* amorphous HfO2 with 6.7 OH per nm², reaction [C6H5FN]* + HfCl4 → Cl* + [C6H5FN]HfCl3 at a full inhibitor layer of FC6H4NH2 (bound by FC6H4NH2 + OH* → C6H5NF* + H2O; 3.3 per nm²), 1.19 nm² cell: ωB97M-V//r2SCAN+rVV10 (remark: not checked against measurements; in the adsorbed product the ligand only bridges to the surface; one patch of a glass that a learned potential made) reaction energy (from the separated reactants to the adsorbed products) -0.69 eV